Computed values

Compound & Functional & Result \\
\hline
MoH2(cyclo[CCHCHCHCH])Cp adsorbed on Si-terminated Mo3Si(110) & rev-vdW-DF2 & longest C–C bond in the adsorbed species 1.49 Å; maximum Mo-H bond length within the adsorbate 1.82 Å \\
Ti(CH3CH(CH2)CH3)(N(CH3)2)2Cl adsorbed on Al-terminated γ-TiAl(110) & rev-vdW-DF2 & longest C–C bond in the adsorbed species 1.55 Å; maximum Ti-N bond length within the adsorbate 2.39 Å; r(C–N) within the adsorbate 1.48 Å; r(Ti–Cl) within the adsorbate 2.42 Å \\